Computed values

We ran GGA-PBEsol on ordered Ge0.2Si0.8 [I-4m2] and found that its theoretical Eg (direct) is 0.401 eV.
When Al3N2As [P3m1] is calculated with r²SCAN, the lowest optical phonon frequency at Γ (imaginary shown as negative) is 55.58 cm-1.
We ran r2SCAN+D4 on Ag2H6As2IBr [Pm] and found that its theoretical Eg (direct) is 2.459 eV.
When HgGa2SnAs4 [I-42m] is calculated with HSE, the theoretical Eg (direct) is 0.164 eV.